DFT results

Crystal; Space group; System; Method; Remark; Specific surface energy [J m-2]; experiment
(010)-oriented orthorhombic GeO₄Sn surface; Cmmm, no. 65; 10.0 Å thick film; DFT-PBEsol; doubtful: it includes the strain energy of another functional's geometry; 1.19; -
(110)-oriented InP surface; -; 8.4 Å thick film; DFT-PBE; -; 0.57; surface energy 0.86 J/m² (single crystal, (110) face, indentation bend fracture)